Calculated properties

Crystal & Symmetry & Method & Result \\
\hline
monoclinic Ga$_2$PAs & P2$_1$/m, No. 11 & PBEsol & ΔE$_f$ -0.22 eV atom⁻¹ \\
tetragonal CaPb$_3$Cu$_4$As$_4$F$_4$ & I4mm, No. 107 & HSE06 & atomic volume 18.0 Å³/atom \\